Simulation summary

HSE06 on r2SCAN geometries predicts that an O atom (bonded to 1 In, 2 Ga and 1 Zn; 2.48 Å from the defect) at interstitial H (charge +1; as a hydroxyl; nearest metals Zn at 2.4 Å, Ga at 2.7 Å, Zn at 2.8 Å, Ga at 2.8 Å and Zn at 2.9 Å) in amorphous InGaZnO4 of low density (5.53 g/cm³) (remark: such values missed their lab check; a learned potential made the glass) has a quadrupole coupling C_Q of ¹⁷O of -2.39 MHz.
HSE06 on r2SCAN geometries predicts that an O atom (bonded to 2 In and 2 Zn; 3.15 Å from the defect) at an O vacancy (charge +2; the missing O was bonded to 1 Ga and 3 Zn; nearest metals Zn at 2.3 Å, Zn at 2.4 Å, Zn at 2.6 Å, Ga at 3.0 Å and Zn at 3.4 Å) in amorphous oxide with a metal composition of In:Ga:Zn = 2:1:3 (remark: such values missed their lab check; a learned potential made the glass) has a quadrupole coupling C_Q of ¹⁷O of 4.25 MHz.
HSE06 on r2SCAN geometries gives an O atom (bonded to 1 In and 3 Zn; 2.78 Å from the defect) at interstitial H (charge -1; as a hydroxyl; nearest metals Ga at 2.2 Å, Zn at 2.4 Å, Zn at 2.5 Å, Ga at 2.5 Å and Zn at 2.6 Å) in amorphous oxide with a metal composition of In:Ga:Zn = 1:2:1 (remark: such values missed their lab check; a learned potential made the glass; metals trap two of the electrons, and in HSE06 such forms are almost never as stable as charge +1; includes a lasting rearrangement of the glass) a quadrupole coupling C_Q of ¹⁷O of -1.92 MHz.
LAK on r2SCAN geometries gives an O atom (bonded to 2 Ga and 2 Zn; to 1 Ga and 2 Zn without the defect; 3.89 Å from the defect) at an O vacancy (charge +2; the missing O was bonded to 1 In, 1 Ga and 1 Zn; nearest metals Ga at 2.0 Å, Zn at 2.3 Å, In at 2.8 Å, Ga at 3.1 Å and Zn at 3.1 Å) in amorphous oxide with a metal composition of In:Ga:Zn = 1:4:1 (remark: such values missed their lab check; a learned potential made the glass; includes a lasting rearrangement of the glass) a quadrupole coupling C_Q of ¹⁷O of -3.19 MHz.